formula  system  functional  remark  result
adsorbed SiBrCH3 on the Mo–Si-terminated t-MoSi2(110) surface (t = tetragonal)  -  rev-vdW-DF2  some starts fell apart, so it may be short-lived  net Bader charge of the adsorbate -0.25 e; adsorption-induced work function change at a coverage of one adsorbate per 1.25 nm² -0.08 eV; maximum harmonic vibrational wavenumber of the adsorbate 3033 cm^-1
adsorbed CH3CNCH3 on the Al/Cu-terminated (001) facet of the η2 phase of CuAl (lattice parameters a > c > b)  -  rev-vdW-DF2  -  net Bader charge of the adsorbate -0.92 e; adsorption-induced work function change at a coverage of one adsorbate per 1.23 nm² -0.60 eV; maximum harmonic vibrational wavenumber of the adsorbate 3017 cm^-1
Ru(Me-amd)2(CO)2 adsorbed on Ru(0001) precovered with 3.8 NH per nm²  1.59 nm² cell, Me-amd: N,N'-dimethylacetamidinate  rev-vdW-DF2  -  net Bader charge of the adsorbate -1.04 e; adsorption-induced work function change -0.59 eV; maximum harmonic vibrational wavenumber of the adsorbate 3089 cm^-1
O2 adsorbate on a clean ZrN(100) substrate  coverage 0.73 per nm², intact  r2SCAN+rVV10  the program warned about an electronic state  net Bader charge of the adsorbate -1.27 e; work function change upon adsorption 0.64 eV; absolute net spin population of the adsorbate from Hirshfeld analysis 0.00 Bohr magnetons
SiH3SiHSiH2/CoSi2(110) with mixed Co/Si termination  -  rev-vdW-DF2  some starts fell apart, so it may be short-lived  net Bader charge of the adsorbate 0.02 e; adsorption-induced work function change at a coverage of one adsorbate per 1.21 nm² -0.18 eV; maximum harmonic vibrational wavenumber of the adsorbate 2158 cm^-1
SiH2I on the Si-terminated (10-12) surface of TaSi2 precovered with 9.2 Cl/nm²  1.53 nm² cell  rev-vdW-DF2  the surface itself rearranges; the layer rearranges into a higher form than its reference, and a lower one may exist; the layer has a lower arrangement that the search missed; may include a further rebuilding of the surface; the layer is metastable  net Bader charge of the adsorbate 0.07 e; adsorption-induced work function change -0.07 eV; maximum harmonic vibrational wavenumber of the adsorbate 2163 cm^-1